Task: estimate the r²SCAN+rVV10 shifted to the HSE06 gap result for Rb2PbBr6 (Fm-3m).
Answer: direct absorption at 589 nm 8.5 per μm and efficiency of an ideal solar cell 0.5 μm thick by direct absorption 19.6 %

Q: What does r²SCAN shifted to the HSE06 gap give for O$_{12}$Rb$_{4}$SnU$_{3}$ (Im$\bar{3}$m)?
A: The direct absorption at 589 nm is 0.00 per μm and the efficiency of an ideal solar cell 0.5 μm thick by direct absorption is 3.3 %.

Q: What does r²SCAN shifted to the HSE06 gap give for GaK$_{2}$NpO$_{6}$ (Fm$\bar{3}$m)?
A: The direct absorption at 589 nm is 0.00 per μm and the efficiency of an ideal solar cell 0.5 μm thick by direct absorption is 2.3 %.

Task: estimate the r²SCAN+U shifted to the HSE06 gap result for Ni$_{2}$O$_{7}$Y$_{2}$ (Fd$\bar{3}$m).
Answer: direct absorption at 589 nm 7.9 per μm and efficiency of an ideal solar cell 0.5 μm thick by direct absorption 26.1 %

Task: estimate the r²SCAN+rVV10 shifted to the HSE06 gap result for AgAmCl$_{6}$Cs$_{2}$ (Fm$\bar{3}$m).
Answer: direct absorption at 589 nm 0.00 per μm and efficiency of an ideal solar cell 0.5 μm thick by direct absorption 9.8 %

Task: estimate the r²SCAN shifted to the HSE06 gap result for half-Heusler BiNiTm.
Answer: direct absorption at 589 nm 44 per μm and efficiency of an ideal solar cell 0.5 μm thick by direct absorption 2.1 %

Task: estimate the r²SCAN shifted to the HSE06 gap result for chlorargyrite (AgCl).
Answer: direct absorption at 589 nm 0.00 per μm and efficiency of an ideal solar cell 0.5 μm thick by direct absorption 0.0 %

Task: estimate the r²SCAN+rVV10 shifted to the HSE06 gap result for EuHgKSb (F$\bar{4}$3m).
Answer: direct absorption at 589 nm 13 per μm and efficiency of an ideal solar cell 0.5 μm thick by direct absorption 24.8 %

Q: What does r²SCAN shifted to the HSE06 gap give for MnRh$_{2}$Se$_{4}$ (Fd$\bar{3}$m)?
A: The direct absorption at 589 nm is 23 per μm and the efficiency of an ideal solar cell 0.5 μm thick by direct absorption is 29.5 %.

Task: estimate the r²SCAN shifted to the HSE06 gap result for NaThCoH6 (F-43m).
Answer: direct absorption at 589 nm 0.00 per μm and efficiency of an ideal solar cell 0.5 μm thick by direct absorption 12.6 %

Q: What does r²SCAN+rVV10 shifted to the HSE06 gap give for HgKTeTl (F$\bar{4}$3m)?
A: The direct absorption at 589 nm is 20 per μm and the efficiency of an ideal solar cell 0.5 μm thick by direct absorption is 29.7 %.

Q: What does r²SCAN shifted to the HSE06 gap give for FeSnW (F$\bar{4}$3m)?
A: The direct absorption at 589 nm is 20 per μm and the efficiency of an ideal solar cell 0.5 μm thick by direct absorption is 11.6 %.

Task: estimate the r²SCAN+rVV10 shifted to the HSE06 gap result for cubic Br$_{6}$K$_{2}$Pt (Fm$\bar{3}$m).
Answer: direct absorption at 589 nm 0.00 per μm and efficiency of an ideal solar cell 0.5 μm thick by direct absorption 8.1 %

Q: What does r²SCAN shifted to the HSE06 gap give for Ba6CmO8 (Fm-3m)?
A: The direct absorption at 589 nm is 0.00 per μm and the efficiency of an ideal solar cell 0.5 μm thick by direct absorption is 20.5 %.

Q: What does r²SCAN shifted to the HSE06 gap give for Nb2F5 (Im-3m)?
A: The direct absorption at 589 nm is 0.81 per μm and the efficiency of an ideal solar cell 0.5 μm thick by direct absorption is 8.5 %.

Task: estimate the r²SCAN shifted to the HSE06 gap result for O$_{3}$Pb$_{2}$Rb$_{2}$ (I2$_{1}$3).
Answer: direct absorption at 589 nm 0.00 per μm and efficiency of an ideal solar cell 0.5 μm thick by direct absorption 10.4 %

Task: estimate the r²SCAN shifted to the HSE06 gap+SOC result for CsHg$_{4}$I (F$\bar{4}$3m).
Answer: direct absorption at 589 nm 21 per μm and efficiency of an ideal solar cell 0.5 μm thick by direct absorption 13.9 %

Q: What does r²SCAN+rVV10 shifted to the HSE06 gap give for In7Cl9 (Pa-3)?
A: The direct absorption at 589 nm is 0.00 per μm and the efficiency of an ideal solar cell 0.5 μm thick by direct absorption is 3.7 %.

Q: What does r²SCAN+rVV10 shifted to the HSE06 gap give for CdLiSb (F$\bar{4}$3m)?
A: The direct absorption at 589 nm is 15 per μm and the efficiency of an ideal solar cell 0.5 μm thick by direct absorption is 29.7 %.

Q: What does r²SCAN shifted to the HSE06 gap give for O$_{4}$Pd$_{3}$Tl (Fm$\bar{3}$m)?
A: The direct absorption at 589 nm is 0.00 per μm and the efficiency of an ideal solar cell 0.5 μm thick by direct absorption is 7.8 %.

Task: estimate the r²SCAN shifted to the HSE06 gap result for CuGaIrNb (F$\bar{4}$3m).
Answer: direct absorption at 589 nm 44 per μm and efficiency of an ideal solar cell 0.5 μm thick by direct absorption 11.1 %

Task: estimate the r²SCAN+rVV10 shifted to the HSE06 gap result for FNSi$_{2}$Sr$_{6}$ (Fm$\bar{3}$m).
Answer: direct absorption at 589 nm 28 per μm and efficiency of an ideal solar cell 0.5 μm thick by direct absorption 8.9 %

Task: estimate the r²SCAN+rVV10 shifted to the HSE06 gap result for Ba$_{4}$GeP$_{4}$ (P$\bar{4}$3n).
Answer: direct absorption at 589 nm 12 per μm and efficiency of an ideal solar cell 0.5 μm thick by direct absorption 27.9 %

Q: What does r²SCAN+U+rVV10 shifted to the HSE06 gap give for Br$_{6}$Cs$_{2}$FeSn (Immm)?
A: The direct absorption at 589 nm is 0.00 per μm and the efficiency of an ideal solar cell 0.5 μm thick by direct absorption is 7.5 %.